* monoclinic HfO2 (space group P21/c), S on O's site next to S on O's site, charge 0, on the O site with 3 Hf at 2.04 to 2.14 Å, atom: S with 6 Hf at 2.42 to 3.24 Å, 7 O at 2.64 to 2.92 Å and 1 S at 2.92 Å, part of the defect: r2SCAN ΔSCF (remark: such values missed their lab check, which had only other elements) S 2p core-level binding energy shift relative to substitutional S on the O site in charge state 0 -0.10 eV, initial-state contribution to the S 2p core-level shift relative to substitutional S on the O site in charge state 0 0.01 eV, final-state screening term in ΔE_B(S 2p) relative to S_O(q = 0) -0.11 eV